Computed values

1. amorphous HfO2 with 6.7 OH per nm², reaction [C4H9S]* + HfCpCl3 → Cl* + [C4H9S]Hf(C5H5)Cl2 (HfCpCl3 = trichloro(cyclopentadienyl)hafnium) at a full inhibitor layer of butanethiol (bound by BuSH + OH* → C4H9S* + H2O; 3.3 per nm²), 1.19 nm² cell, gas at 10 Pa: transition-state theory on r2SCAN+rVV10 (remark: not checked against measurements; in the adsorbed product the ligand only bridges to the surface; one patch of a glass that a learned potential made; with estimated vibrations) kB T² d ln k_des/dT for the gaseous product at 250 °C 0.74 eV, log10 of the prefactor of desorption of the gaseous product in s⁻¹ at 250 °C 19.9, 250 °C desorption rate constant of the gaseous product, as log10(k/s⁻¹) 12.8
2. clean TiN (100) facet, MoCl5 adsorbed on a full inhibitor layer of iodoethane (bound by EtI → C2H5* + I*; 1.7 per nm²), cell footprint 1.78 nm²: r2SCAN+rVV10 (remark: not checked against measurements; its electronic state is in doubt; the inhibitors move aside, over an unknown barrier) molecular adsorption energy (negative if bound) -5.46 eV
3. W(110) (clean surface), (diisopropylamino)silane adsorbed on a full inhibitor layer of aniline (bound by aniline → C6H6N* + ½ H2; 2.7 per nm²), less one molecule per cell,, cell footprint 1.48 nm²: r2SCAN+rVV10 (remark: not checked against measurements) molecular adsorption energy (negative if bound) -3.86 eV
4. amorphous SiO₂ with 4.1×10¹⁴ OH/cm², MoCl5 adsorbed on a full inhibitor layer of benzoic acid (bound by PhCOOH + OH* → C7H5O2* + H2O; 3.4 per nm²), cell footprint 1.45 nm²: transition-state theory on HSE06-D3(BJ)//r2SCAN+rVV10 (remark: not checked against measurements; one patch of a glass that a learned potential made; the slab has a lower form; with estimated vibrations) activation energy for molecular desorption from the Arrhenius equation at 400 °C 0.69 eV, 250 °C rate constant for desorption as the intact molecule, as log10(k/s⁻¹) 9.8, 400 °C rate constant for desorption as the intact molecule, as log10(k/s⁻¹) 11.4, 550 °C rate constant for desorption as the intact molecule, as log10(k/s⁻¹) 12.3